First-principles data

formula, space group, case, method, result
Mn2Fe6GeAs7, Pm, -, r2SCAN, mean atomic volume 14.6 Å³/atom
KSi₃As₂P, "Pbam, orthorhombic", -, r2SCAN, mean atomic volume 25.0 Å³/atom
ZrIrSi, "Pnma, orthorhombic", (210) face, r2SCAN, work function 4.37 eV
Ba₄CeMn₃(PO₄)₈, "C2/m, monoclinic", (203̄) face, r2SCAN, γ_surf 0.72 J m-2
Na₃Ga₃Sb₄O₁₂, "I4̄3d, cubic", -, r2SCAN, formation energy -1.74 eV/atom
Hg₂Nb₂O₇ pyrochlore, -, -, r²SCAN+rVV10, K0 172 GPa
Mn₂Ga₂C, "P6₃/mmc, hexagonal", -, r2SCAN, mean atomic volume 12.6 Å³/atom
In₂SeS₂, "P3̄m1, trigonal", -, r2SCAN, formation energy -0.71 eV/atom
MgBeAlF₇, "P2₁3, cubic", -, HSE06, total magnetic moment per atom 0.00 μ_B/atom
ScNiB₄, "I4/mmm, tetragonal", Hᵢ, r2SCAN, H binding energy (one added atom) 0.03 eV; excess volume of the cell with one added H atom over the pristine cell 2.5 Å3; change in total magnetization of the cell upon insertion of one H atom 0.00 μB
indium digermanate (In₂Ge₂O₇), "Fd3̄m, cubic", -, r2SCAN, formation energy -1.84 eV/atom
Sc₂SnO, "P3₁21, trigonal", -, r2SCAN, total magnetic moment per atom 0.00 μ_B/atom
CaYGaGeO₆, "P2₁, monoclinic", -, r2SCAN, electronic contribution to the dielectric constant from r2SCAN 4.06
Mg₄ZrN₄, "P2/c, monoclinic", -, HSE06, theoretical Eg 2.48 eV
MgV₁₀Cu₇, "C2/m, monoclinic", (001) face, RPBE, Ead of H using RPBE -0.12 eV; energy of adsorption of OH (GGA-RPBE) -0.86 eV; H adsorption energy minus OH adsorption energy (RPBE) 0.74 eV
Sr₂CeOsO₆, "P2₁/c, monoclinic", -, r2SCAN, K0 147 GPa